[r2SCAN meta-GGA] Nb₂Pd₈Ti (C2/m, No. 12): unscreened plasma energy of free electrons = 2.75 eV, least unscreened plasma energy over polarisations = 2.33 eV, lowest plasmon = 9.68 eV, sunlight absorbed by an opaque piece = 41 %, daylight through a 10 nm film = 15 %, width of hyperbolic range = 0.00 eV
[r2SCAN meta-GGA] CuNi₅Zn₆ (Cmmm, No. 65): unscreened plasma energy of free electrons = 6.17 eV, least unscreened plasma energy over polarisations = 5.19 eV, lowest plasmon = 13.58 eV, plasmonic quality −ε1/ε2 at 633 nm = 0.66, sunlight absorbed by an opaque piece = 35 %, daylight through a 10 nm film = 40 %
[r2SCAN meta-GGA] Mn6RuPt (P4/mmm): unscreened plasma energy of free electrons = 3.90 eV, lowest plasmon = 11.02 eV, sunlight absorbed by an opaque piece = 41 %, daylight through a 10 nm film = 16 %, mean interband ε2 from 800 to 2500 nm = 31
[r2SCAN meta-GGA] Ca₃PtZn₃ (C2/m, No. 12): unscreened plasma energy of free electrons = 3.54 eV, least unscreened plasma energy over polarisations = 2.84 eV, lowest plasmon = 11.27 eV, plasmonic quality −ε1/ε2 at 633 nm = 0.73, sunlight absorbed by an opaque piece = 34 %, daylight through a 10 nm film = 39 %